When a loss peak (mostly the O-H stretch of weakly hydrogen-bonded OH bonded to Si) in the infrared difference spectrum (after less before, reacting groups only, field normal to the surface, 20 cm-1 line width) of the step O-H* + O-HfI3* → (O)2HfI2* + HI (earlier: HfI4 binds at O-H and loses I as HI) on amorphous SiO2 slab bearing 4.1 OH per square nanometer of surface (1.5 nm² cell) is calculated with r²SCAN+rVV10 (remark: not checked against measurements; one small patch, and a learned potential made the glass; the product may have lower forms), the equivalent single-line IR intensity of the bleach (peak-height basis, per cell) is 140 km/mol.

We ran r²SCAN+rVV10 on the etch step *Hf + *OH + HCl(g) → *Hf-Cl + H2O(g) (HCl turning OH into H2O) on a-HfO2 surface, OH coverage 6.7 nm⁻² (1.19 nm² cell) (remark: not checked against measurements; a barrierless path may exist; a better way to the gas may need less; a higher saddle may lie on the way; a lower path may exist; one patch of a glass that a learned potential made; the saddle covers only a later part of the step) and found that its overall barrier height with desorption, max(E_j − E_i) for state j after state i is 1.22 eV.